First-principles data

rev-vdW-DF2 run on Ir(acac)(CO)2* → Ir(acac)(CO)* + CO* (acac = acetylacetonate) on Ir(211) with a preadsorbed CH3 layer of 6.6 per nm², 1.82 nm² cell, acac: acetylacetonate finished: TS Ir···C distance (bond cleavage) = 2.40 Å, magnitude of the imaginary vibrational wavenumber at the saddle point, slab kept rigid = 123 cm^-1, q_Bader(ads) at the TS = -0.56 e, ZPE correction to E_a,fwd = -0.02 eV